Computed values

[PBEsol] tetragonal NiCu3Al4 [P4/mmm], (110)-plane biaxial strain: -0.75%: density of states within about 0.2 eV of the Fermi level = 0.222 states/eV per atom, energy relative to the unstrained cell = 1.403 meV/atom, mean in-plane stress, positive in tension = -2.135 GPa
[PBE] monoclinic ordered Zr0.5Ti0.5O2 [C2/m], (001)-plane biaxial strain: -1.5%: energy relative to the unstrained cell = 4.907 meV/atom, mean in-plane stress, positive in tension = -3.741 GPa
[PBE] monoclinic ordered In0.4Ga0.6P [C2] (remark: without LO-TO splitting): highest zone-center phonon frequency = 355 cm-1
[PBE+D3(BJ)] rhombohedral LiInNF [R3m]: density = 5.026 g/cm³, mean distance to the nearest neighbour = 2.105 Å, lattice constant a = 3.407 Å, lattice constant c = 15.26 Å, mean distance from the Li site to its 3 nearest neighbours = 2.123 Å
[r2SCAN] rhombohedral Cs4ZnPAs [R3m]: formation energy = -0.55 eV/atom
[HSE06] trigonal Cd4As2S [P3m1]: calculated band gap = 0.00 eV
[PET-OMAD-S (machine-learned potential)] cubic Ti3InN4 [Pm-3m]: lowest optical phonon at the zone centre (negative if imaginary) = 154.8 cm⁻¹
[PBE] Ta2V2Ni2B [I-4m2]: lattice constant a = 8.097 Å, lattice constant c = 11.31 Å